First-principles data

Q: What does r²SCAN+SOC give for the KTlSe$_3$(110) surface (Cmc2$_1$) (12.0 Å film) (remark: doubtful: it includes the strain energy of another functional's geometry)?
A: The surface energy is 0.20 J/m2.

Q: What does r²SCAN give for In substituting for Sn in NiAs-type SnCu (P63/mmc) (12.5% In)?
A: The density of states within about 0.4 eV of the Fermi level is 0.325 states/eV per atom.

Task: estimate the HSE06 result for LiSn$_3$BiTe$_5$ (R3m).
Answer: computed smallest direct gap 0.530 eV

Task: estimate the PBEsol result for CsO (Cmce).
Answer: computed band gap 1.92 eV

Task: estimate the PET-OMat-S (machine-learned potential) result for the neutral Co self-interstitial (Co$_\text{i}$) in Co$_9$Se$_8$ (I4/mmm) (34-atom cell, Co-rich).
Answer: formation energy 1.17 eV

Task: estimate the LAK result for the LaBS$_3$(100) surface (P2$_1$/m) (5.0 Å film).
Answer: electron affinity 3.63 eV

Q: What does PET-OMat-S (machine-learned potential) give for a Hg substitutional on Zn (Hg$_\text{Zn}$) (site 1 of 2) in CdZn$_2$S$_3$ (R3m) (1 in 8)?
A: The substitution energy is 1.42 eV.

Q: What does PBEsol give for Nb$_2$IrRh (P4/mmm)?
A: The formation energy is -0.49 eV/atom.

Q: What does HSE06 give for the neutral La vacancy (V$_\text{La}$) in LaOH (R$\bar{3}$m) (24-atom cell)?
A: The computed widest gap near the Fermi level is 1.201 eV, the computed gap between filled and empty levels is 0.000 eV, the net spin moment of the cell is 1 μB and the largest spin moment on one atom is 0.051 μB.

Q: What does r²SCAN give for the AuAsO$_4$(100) surface (I$\bar{4}$) (15.1 Å film)?
A: The electron affinity is 6.22 eV.

Q: What does LDA give for the InGa$_2$As$_2$Sb(100) surface (I$\bar{4}$m2) (6.3 Å film)?
A: The electron affinity is 4.70 eV.

Q: What does PET-OMat-S (machine-learned potential) give for hexagonal Pd$_2$Ge?
A: The bulk modulus is 149 GPa.

Q: What does PBEsol give for BaFe$_2$P$_2$O$_8$ (R$\bar{3}$)?
A: The magnetic moment is 0.62 μB/atom.

Q: What does PBEsol give for a P substitutional on S (P$_\text{S}$) (2-fold site) in Au$_5$BiS$_4$ (P$\bar{1}$) (1 in 12)?
A: The substitution energy is 0.68 eV.

Task: estimate the HISS result for the (001) surface of ScTi3 (Pmmn) (5.2 Å film) (remark: doubtful: it includes the strain energy of another functional's geometry).
Answer: surface energy 1.77 J/m2

Q: What does r²SCANh give for ScVO$_4$ (Cmcm)?
A: The median energy of the optical transitions is 7.994 eV.

Q: What does r²SCAN give for a Cu substitutional on Zn (Cu$_\text{Zn}$) (site 3 of 6) in BeZn$_6$S$_4$Te$_3$ (Cm) (1 in 12) (remark: doubtful)?
A: The net spin moment of the cell is 0.250 μB and the largest spin moment on one atom is 0.073 μB.

Task: estimate the PET-OMAD-S (machine-learned potential) result for Ir$_2$AuSi$_2$ (I4/mmm).
Answer: lowest optical phonon at the zone centre (negative if imaginary) 100.2 cm⁻¹

Q: What does r²SCAN give for a neutral Zn vacancy in Ca2Rh3Zn (R-3m) (24-atom cell)?
A: The density of states within about 0.4 eV of the Fermi level is 0.896 states/eV per atom.

Q: What does HSE12 give for Al substituting for Ga in Ca4GaP (P4/mmm) (12.5% Al)?
A: The density of states within about 0.4 eV of the Fermi level is 0.242 states/eV per atom.

Task: estimate the PBEsol result for Mn6In3GaAl2 (Cm).
Answer: volume 14.6 Å³/atom

Q: What does LDA give for a neutral Li interstitial in Ba2MgF6 (P-3m1) (27-atom cell, from the pure elements) (remark: doubtful: it includes the strain energy of another functional's geometry)?
A: The formation energy is 1.26 eV.

Q: What does HSE06 give for a Li substitutional on Pt (Li$_\text{Pt}$) (site 2 of 2) in TiAl3-type VPt$_3$ (1 in 24)?
A: The density of states within about 0.4 eV of the Fermi level is 0.501 states/eV per atom, the spin polarisation near the Fermi level is 27.28 %, the net spin moment of the cell is 9.953 μB and the largest spin moment on one atom is 1.895 μB.

Q: What does MS2 give for Fe6SiGe (P4/mmm) (remark: doubtful: the cells may be in different spin or electronic states, so their differences needn't come from the stated change)?
A: The magnetic moment is 1.00 μB/atom.